Computed values

| formula | symmetry | case | functional | remark | surface energy [J/m²] |
|---|---|---|---|---|---|
| CaRe<sub>2</sub>O<sub>8</sub> (100) surface | #198 | - | DFT-r2SCAN | perhaps lowered by a distortion | 0.26 |
| Ca<sub>3</sub>BeO (211) surface | #221 | - | DFT-r2SCAN | - | 0.83 |
| Ta3Os | P4/mmm | (101) surface | DFT-r2SCAN | - | 3.16 |
| Fe<sub>7</sub>Sn (110) surface | #229 | - | DFT-r2SCAN | - | 1.80 |
| ZrTaAsS (01-11) surface | #156 | - | r2SCAN+rVV10 | - | 2.12 |
| Mg<sub>4</sub>Pt<sub>3</sub>H<sub>4</sub> (213) surface | #139 | - | DFT-r2SCAN | - | 1.00 |
| TlNO<sub>3</sub>-III (010) surface | #62 | - | DFT-r2SCAN | may be polar | 0.79 |
| Cu4InB6Se6 | R-3 | (21-31) surface | DFT-r2SCAN | perhaps lowered by a distortion | 0.46 |